Simulation summary

Crystal, Space group, Method, Result
triclinic C5H7N3OS2, P-1, r2SCAN+rVV10, elastic stiffness constant C11 24.3 GPa; elastic stiffness constant C12 9.7 GPa; elastic stiffness constant C13 12.2 GPa; elastic stiffness constant C22 24.7 GPa; elastic stiffness constant C23 12.9 GPa; elastic stiffness constant C33 33.7 GPa
tetragonal Ag1 Ba1 Si3, I4mm, r2SCAN, elastic stiffness constant C11 122 GPa; elastic stiffness constant C12 49.6 GPa; elastic stiffness constant C13 46.0 GPa; elastic stiffness constant C33 111 GPa; elastic stiffness constant C44 58.8 GPa; elastic stiffness constant C66 36.9 GPa